| Formula | Symmetry | System | Functional | Remark | Result |
|---|---|---|---|---|---|
| NpAsTe | #129 | - | HSE06 hybrid DFT | - | calculated band gap 0.00 eV |
| Hf4GaSnN2 | P-6m2 | - | r2SCAN+SOC | - | D(E) averaged from about 0.2 eV below to about 0.2 eV above E_F 0.374 states/eV per atom |
| SrVSbO6 | #8 | - | WC | doubtful | electron effective mass 4.25 m₀ |
| Si4C | #44 | neutral V_{Si} defect (site 3 of 5), 30-atom supercell | r2SCAN+rVV10 | - | D(E) averaged from about 0.4 eV below to about 0.4 eV above E_F 0.070 states/eV per atom |